DFT results

When wurtzite AlN containing 33.3 at.% lutetium relative to total cations ((0001) film, 0% epitaxial strain, one Al<sub>32</sub>Lu<sub>16</sub>N<sub>48</sub> SQS supercell) is calculated with r2SCAN+rVV10 (remark: the same calculation in HSE06 missed its lab check), the computed energy gap (counting any defect levels) is 3.54 eV.